Simulation summary

r²SCAN predicts that InAg3Ga4S8 [P4/m, #83] has a ΔH_f of -0.58 eV/atom. HSE06 predicts that PtIn4 [P4/nbm, #125] (remark: doubtful: it includes the strain energy of another functional's geometry) has a ΔH_f of -0.32 eV/atom.